* AlZnAg6 (P-6m2), compare: mixture: RPBE against the same mixture relaxed again ΔE_RPBE vs. competing-phase mixture 27 meV atom⁻¹
* Co2HfB2 (I4/mmm), compare: mixture: RPBE against the same mixture relaxed again ΔE_RPBE vs. competing-phase mixture -60 meV atom⁻¹